| formula | symmetry | method | remark | formation energy referenced to the I-4m2 phases of SrMgAuSi<sub>2</sub> and SrMgAuGe<sub>2</sub> [meV atom⁻¹] |
|---|---|---|---|---|
| SrMgAuSiGe | C222<sub>1</sub> | AM05 | doubtful: it includes the strain energy of another functional's geometry | -0.566 |